[evGW@r2SCAN] SrZnSi2N4 (I-4), on the lattice of CaZnSi2N4: calculated band gap = 4.06 eV
[r2SCAN] Pd2Au2Sn (I4/mmm): enthalpy of formation = -0.26 eV per atom